Simulation summary

DFT (r2SCAN) run on Ni3Sb2As2 in P21/c, (010) slab, 12.7-Å-thick slab finished: density of states within about 0.2 eV of the Fermi energy = 0.572 states/eV per atom
DFT (LDA) run on ordered PtSe1.5Te0.5 in C2/m, 2D slab, 3-layer stack finished: density of states within about 0.2 eV of the Fermi energy = 0.219 states/eV per atom
DFT (r2SCAN) run on Rh4MnTi5 in P4/mmm, (101) slab, 8.7-Å-thick slab (remark: doubtful) finished: density of states within about 0.2 eV of the Fermi energy = 0.673 states/eV per atom, spin polarization near the Fermi level = -5.34 %, largest local magnetic moment (spin contribution) = 3.948 μB
hybrid DFT (HSE06) run on HfAuAg in P4/mmm, (110) surface, 5.0 Å film finished: density of states within about 0.2 eV of the Fermi energy = 0.289 states/eV per atom
TASK run on CrIr in P4/mmm, (110) surface, 13.1 Å film (remark: doubtful: the cells may be in different spin or electronic states, so their differences needn't come from the stated change) finished: density of states within about 0.2 eV of the Fermi energy = 0.849 states/eV per atom
DFT (PBEsol) run on LiUN2 in I41/amd, (001) surface, 5.5 Å film finished: density of states within about 0.2 eV of the Fermi energy = 1.283 states/eV per atom, spin polarization near the Fermi level = 98.33 %, largest local magnetic moment (spin contribution) = 0.814 μB
hybrid DFT (HSE06) run on Pd2AuAgSn4 in P-3m1 finished: density of states within about 0.2 eV of the Fermi energy = 0.304 states/eV per atom
BEEF-vdW run on Cu2PtSc4Mg in R-3m, (10-10) slab, 6.7-Å-thick slab finished: density of states within about 0.2 eV of the Fermi energy = 0.971 states/eV per atom